| compound | space group | system | method | remark | result |
|---|---|---|---|---|---|
| Ag3BiTe4 | No. 12 | - | r²SCAN+rVV10 | - | volume 27.2 Å³/atom |
| ErVO4 (erbium orthovanadate) | No. 88 | - | r2SCAN | - | lattice thermal conductivity in its best direction at 300 K by the Boltzmann equation in r2SCAN 7.00 W/(m K) |
| LiY2Sn6 | Cmmm | - | r2SCAN | - | bulk modulus 59 GPa |
| Bi3GaTe6 | No. 160 | - | HSE06+D3 | - | density 7.96 g/cm³; energy above competing phases 55 meV/atom |
| melilite-type strontium magnesium disilicate | - | - | Boltzmann equation in r²SCAN | - | share of the lattice thermal conductivity that is tunnelling between modes at 300 K by the Boltzmann equation in r2SCAN 17.08 %; ratio of the best direction's lattice thermal conductivity to the worst's at 300 K by the Boltzmann equation in r2SCAN 1.41; lattice thermal conductivity in r2SCAN at 300 K in the worst direction 2.24 W/(m K); mean width of the phonons, as a share of their frequency, at 300 K by the Boltzmann equation in r2SCAN 2.94 %; mean lattice thermal conductivity at 300 K by the Boltzmann equation in r2SCAN 2.86 W/(m K) |
| Al2GeS | No. 122 | - | HSE06 | - | calculated least direct gap 2.14 eV; calculated band gap with spin-orbit coupling 1.76 eV |
| CuTiVS4 | Pmma | - | time-dependent r²SCAN | - | main peak of electron energy loss by TDDFT 21.8 eV |
| CaScPd2 | No. 123 | - | r2SCAN | - | density 6.27 g/cm³; energy above competing phases -7 meV/atom; cohesive energy 4.39 eV/atom; states at Fermi level 0.53 per eV per atom |
| brannerite-type copper metavanadate | No. 12 | - | HSE06, on the structure from r²SCAN+U | - | electronic permittivity 5.16 |
| Ba2CrNbO6 | P63/mmc | - | r²SCAN+U | - | energy of formation -3.10 eV/atom |
| Sc2O2S (scandium oxysulfide) | No. 164 | - | an optimally tuned hybrid | - | calculated band gap 3.74 eV |
| BaMnF4 (barium manganese fluoride) | No. 36 | - | r²SCAN+U | - | shear modulus 24 GPa; Young's modulus 62 GPa |
| GeSi2S6 | C2/c | - | HSE06 | - | calculated band gap 2.80 eV |
| Tb7RhBr12 | R-3 | temperature: 300, mass of: Br, mass: 126.9 | Boltzmann equation in r²SCAN, with Br's mass set to 126.9 | - | share of the lattice thermal conductivity that is tunnelling between modes at 300 K by the Boltzmann equation in r2SCAN, with one element's mass changed 18.00 %; share of the heat-carrying phonons' scattering that is by four-phonon collisions at 300 K by the Boltzmann equation in r2SCAN, with one element's mass changed 12.0 %; free path beyond which half of the heat is carried at 300 K by the Boltzmann equation in r2SCAN, with one element's mass changed 22.1 nm; lattice thermal conductivity along a at 300 K by the Boltzmann equation in r2SCAN, with one element's mass changed 0.48 W/(m K); lattice thermal conductivity along b at 300 K by the Boltzmann equation in r2SCAN, with one element's mass changed 0.48 W/(m K); lattice thermal conductivity along c at 300 K by the Boltzmann equation in r2SCAN, with one element's mass changed 0.53 W/(m K) |
| ZnBeSe2 | No. 122 | - | at 0 K, r²SCAN | - | largest clamped Pockels coefficient r 1.23 pm/V; largest clamped n³r over the permittivity along the field 2.12 pm/V; clamped n³r in the best direction 18.23 pm/V |
| Ta3GeC2 | No. 194 | (10-12) surface plane | r2SCAN | - | surface energy 1.84 J/m2 |
| MgAl2SiN4 | No. 121 | temperature: 300 | HSE06 | - | lattice thermal conductivity along c at 300 K by the Boltzmann equation in HSE06 116.19 W/(m K) |
| Ca2Cu7 | No. 166 | - | r2SCAN | - | width of the hyperbolic range of photon energy 0.00 eV; chroma C* 7; lightness L* 83.1; redness a* 2; yellowness b* 6; least plasma energy over polarisations 4.20 eV |
| scheelite-type CaZnF4 | - | (112) surface plane | r²SCAN+rVV10 | - | ionization energy 8.44 eV |
| SiS2 (silicon disulfide) | No. 227 | temperature: 300, mass of: Si, mass: 72.6 | Boltzmann equation in r²SCAN, with Si's mass set to 72.6 | - | share of the lattice thermal conductivity that is tunnelling between modes at 300 K by the Boltzmann equation in r2SCAN, with one element's mass changed 3.82 %; share of the heat-carrying phonons' scattering that is by four-phonon collisions at 300 K by the Boltzmann equation in r2SCAN, with one element's mass changed 2.3 %; free path beyond which half of the heat is carried at 300 K by the Boltzmann equation in r2SCAN, with one element's mass changed 73.4 nm; lattice thermal conductivity along a at 300 K by the Boltzmann equation in r2SCAN, with one element's mass changed 9.38 W/(m K); lattice thermal conductivity along b at 300 K by the Boltzmann equation in r2SCAN, with one element's mass changed 9.38 W/(m K); lattice thermal conductivity along c at 300 K by the Boltzmann equation in r2SCAN, with one element's mass changed 9.38 W/(m K) |
| Hf2ZnN | No. 194 | - | r²SCAN+rVV10 | - | energy of formation -1.08 eV/atom |
| CoCu3Al4 | P4/mmm | (104) surface | r2SCAN | - | work function 4.62 eV |
| PdPS (palladium phosphide sulfide) | No. 60 | (100) surface plane | r²SCAN+rVV10 | - | ionization energy 5.89 eV |
| TaMo2B2 | No. 127 | - | the bands' velocities (r²SCAN, with PBEsol's spin-orbit correction) | - | plasma energy in r2SCAN, with any correction for spin-orbit coupling 4.60 eV |
| delafossite LuAgO2 | No. 166 | - | r²SCAN+rVV10 | - | volume 15.4 Å³/atom |
| Zr10In3Bi3 | No. 189 | (10-12) surface plane | r2SCAN | - | work function 3.99 eV |
| CaSi6N8 | No. 44 | (130) surface plane | r2SCAN | perhaps lowered by a distortion | surface energy 2.15 J/m2 |
| hexagonal Laves phase HfFe2 | - | - | r2SCAN | - | volume 14.5 Å³/atom |
| Na2HgPb | No. 63 | - | r²SCAN, for the best-conducting or the mean polarisation | above a zero of ε1 at 0.46 eV that is too damped to count | energy of the lowest plasmon for the best-conducting or the mean polarisation 8.96 eV |
| RbSF5 | Pnma | (210) surface | r²SCAN+rVV10 | - | surface energy 0.16 J/m2 |
| HoFeCo | No. 74 | - | r²SCAN+rVV10 | 4f moments left out | net moment 1.04 μB/atom |
| Sc3AlC4 | No. 8 | spin-orbit: if heavy | isotropic Eliashberg theory in r²SCAN | - | superconducting temperature by isotropic Eliashberg theory 0.0 K |